Simulation summary

nickel niobium oxide NiNb2O6 in No. 113 by N12 -> largest on-site spin moment 1.501 μ_B
magnesium vanadium oxide Mg2V3O8 in No. 12, (001) plane strained biaxially by +3% by hybrid DFT (HSE06) -> calculated E_g 2.06 eV